Computed values

Task: estimate the HSE06 result for ZnCo3Te4O12 [P-1] (remark: not the ground state).
Answer: calculated band gap 3.79 eV

Task: estimate the LDA result for the (100) surface of Pd4Au7 [P-1, no. 2] (9.6 Å film).
Answer: density of states within about 0.2 eV of the Fermi level 0.507 states/eV per atom

Q: What does BLYP give for a neutral Ge vacancy in Ca2RhGeSn [C2/m, no. 12] (30-atom cell, from the pure elements) (remark: doubtful: it includes the strain energy of another functional's geometry)?
A: The formation energy is 1.77 eV.

Task: estimate the HSE06 result for Al substituting for Zn in Ca3ZnO [R-3m, no. 166] (1 in 7).
Answer: substitution energy -0.40 eV

Task: estimate the LDA result for Ni2AuZn [Pmmn, no. 59].
Answer: density of states within about 0.2 eV of the Fermi level 0.866 states/eV per atom

Q: What does MACE-MPA-0 (machine-learned potential) give for the (001) surface of Au3In [Pmmn, no. 59] (5.1 Å film)?
A: The surface energy is 0.37 J/m².

Q: What does r²SCAN give for a neutral Fe vacancy (3-fold site) in Fe6B2Si [Immm, no. 71] (36-atom cell)?
A: The density of states within about 0.4 eV of the Fermi level is 0.636 states/eV per atom, the spin polarisation near the Fermi level is -37.25 %, the net spin moment of the cell is 46.3 μB and the largest spin moment on one atom is 2.324 μB.

Task: estimate the r²SCAN result for Pt3In2Sb [Cmcm, no. 63].
Answer: density of states within about 0.4 eV of the Fermi level 0.349 states/eV per atom

Task: estimate the r²SCAN result for the (001) surface of Cu3ZnAl2 [Imma, no. 74] (6.3 Å film) (remark: doubtful).
Answer: density of states within about 0.2 eV of the Fermi level 0.245 states/eV per atom

Task: estimate the r²SCAN result for a neutral Bi vacancy in Na3Ba3PBi2 [P31m, no. 157] (27-atom cell, from the pure elements) (remark: doubtful).
Answer: formation energy 3.78 eV

Q: What does mBEEF give for As substituting for Te (site 1 of 4) in WSTe [P1, no. 1] (1 in 8) (remark: doubtful: it includes the strain energy of another functional's geometry)?
A: The substitution energy is 0.61 eV.

Task: estimate the SG4 result for the (10-10) surface of Hf6Sn2Ge [P-62m] (6.5 Å film).
Answer: density of states within about 0.2 eV of the Fermi level 1.330 states/eV per atom

Task: estimate the r²SCAN result for MgCdHg3Te5 [Imm2, no. 44].
Answer: electron effective mass 0.04 electron masses

Q: What does MACE-MPA-0 (machine-learned potential) give for Ni substituting for Pt in Y3Pt2AuZn3 [P31m] (1 in 6)?
A: The substitution energy is 1.72 eV.

Q: What does HSE06 give for the (010) surface of LiMnF4 [P21/c, no. 14] (9.3 Å film)?
A: The calculated band gap is 4.04 eV.

Q: What does PBEsol give for a neutral Zn-on-Te antisite defect (site 2 of 3) in HgZn5S3Te3 [P3m1, no. 156] (36-atom cell) (remark: doubtful: the moment doesn't fit the electron count, so bands are partly filled on this k-mesh)?
A: The calculated gap between filled and empty levels is 0.000 eV.

Task: estimate the r²SCAN result for the (100) surface of Y3Ni [Pnma] (10.2 Å film) (remark: doubtful: it includes the strain energy of another functional's geometry).
Answer: surface energy 1.18 J/m²

Q: What does PET-MAD-S 1.6 (machine-learned potential) give for Sc3Ti5N8 [R-3m, no. 166]?
A: The shear modulus (Hill average) is 167.5 GPa, the Young's modulus (Hill average) is 408.6 GPa, the elastic constant C11 is 458.4 GPa, the elastic constant C12 is 125.4 GPa, the elastic constant C13 is 145.2 GPa and the elastic constant C33 is 440.0 GPa.

Task: estimate the HSEsol+SOC result for Hg3Zn4S7 [I-4m2].
Answer: calculated widest gap near the Fermi level 1.580 eV and calculated gap between filled and empty levels 1.580 eV

Task: estimate the r²SCAN result for the (10-10) surface of WRu5 [P-62m, no. 189] (4.1 Å film).
Answer: calculated band gap 0.00 eV

When SiO2 (amorphous) is measured, the electron affinity is 0.9 eV (298 K).
Q: What does HSE06 give for the (001) surface of rutile-type SiO2 (9.4 Å film)?
A: The electron affinity is 3.36 eV.

Q: What does rVV10 give for a neutral Se vacancy (site 8 of 9) in Hf3Zr2SSe9 [P3m1, no. 156] (45-atom cell) (remark: doubtful)?
A: The net spin moment of the cell is 0.192 μB and the largest spin moment on one atom is 0.020 μB.

Task: estimate the LDA result for Mg2AgGaSe4 [I-42m, no. 121].
Answer: hole mass (harmonic mean over directions) 0.340 m_e

Task: estimate the LDA result for a neutral interstitial F atom in NaFeAlH6 [P312, no. 149] (72-atom cell) (remark: doubtful: the cell's symmetry or starting geometry may have kept it from a lower structure).
Answer: largest spin moment on one atom 0.191 μB

Q: What does HSE06 give for a neutral Y vacancy (site 1 of 5) in Y12In3Al [P4/mmm, no. 123] (32-atom cell)?
A: The density of states within about 0.4 eV of the Fermi level is 1.027 states/eV per atom.

Q: What does r²SCAN give for CaYPS [R3m]?
A: The elastic constant C44 is 54.30 GPa, the Poisson's ratio (Hill average) is 0.212, the longitudinal speed of sound in a polycrystal is 6.342 km/s, the transverse speed of sound in a polycrystal is 3.832 km/s and the elastic Debye temperature is 441.3 K.

Q: What does LDA give for Mn5Rh [P-62m, no. 189]?
A: The density of states within about 0.2 eV of the Fermi level is 1.253 states/eV per atom.

Q: What does WC give for CsKTeCl4I2 [I-4m2, no. 119]?
A: The volume is 35.1 Å³ per atom.

Q: What does r²SCAN give for the (010) surface of RbKSe5 [Cm, no. 8] (21.0 Å film)?
A: The electron affinity is 3.50 eV.

Task: estimate the PBEsol result for the (11-20) surface of Eu2PI [R-3m] (6.4 Å film).
Answer: density of states within about 0.2 eV of the Fermi level 1.813 states/eV per atom, spin polarisation near the Fermi level 99.99 % and largest spin moment on one atom 6.848 μB

Q: What does r²SCAN give for a neutral Ba vacancy (site 2 of 3) in Ba6In2O [P21/c, no. 14] (36-atom cell)?
A: The density of states within about 0.4 eV of the Fermi level is 0.957 states/eV per atom.

Q: What does TM give for Mn substituting for Co in MoCoGa [F-43m] (1 in 8) (remark: doubtful: it includes the strain energy of another functional's geometry)?
A: The substitution energy is 1.02 eV.